Calculated properties

With vdW-DF-C09, we obtain for WVC2 in Pmm2 a density of states within about 0.2 eV of the Fermi level of 0.723 states/eV per atom and a mean Fermi velocity of 3.036 10⁵ m/s.
With MS2, we obtain for BaPd2P2 in P4/mmm a density of states within about 0.2 eV of the Fermi level of 0.236 states/eV per atom.
Calculations on CoAl2 in P-3m1 with DFT (LDA) yield a density of states within about 0.2 eV of the Fermi level of 0.577 states/eV per atom, a mean Fermi velocity of 4.785 10⁵ m/s, a spin polarisation near the Fermi level of -5.45 %, a shear modulus (Hill average) of 63.78 GPa, a Young's modulus (Hill average) of 164.4 GPa and an elastic constant C11 of 208.9 GPa.
With AM05, we obtain for PdCu5Sn2 in Pm (+0.5% axial strain in the [100] direction) a density of states within about 0.2 eV of the Fermi level of 0.306 states/eV per atom.
With DFT (PBE), we obtain for CaIn in Pm-3m (-2% axial strain in the [111] direction) a density of states within about 0.2 eV of the Fermi level of 0.494 states/eV per atom, a mean Fermi velocity of 8.758 10⁵ m/s, an energy relative to the unstrained cell of 2.971 meV/atom and a uniaxial stress, positive in tension of -1.688 GPa.
Calculations on MnCoAgSn in F-43m (+1.6% axial strain in the [111] direction) with SCAN yield a density of states within about 0.2 eV of the Fermi level of 0.361 states/eV per atom, a mean Fermi velocity of 6.475 10⁵ m/s, a spin polarisation near the Fermi level of -36.58 % and a largest spin moment on one atom of 4.020 μB.
Calculations on CdSnAs2 in R3m (at the lattice parameters of CdSnP2) with DFT (PBE) yield a density of states within about 0.2 eV of the Fermi level of 0.145 states/eV per atom.
With MS2, we obtain for HfNbW2Mo2 in Imm2 (at the lattice parameters of HfZrW2Mo2) a density of states within about 0.2 eV of the Fermi level of 0.542 states/eV per atom.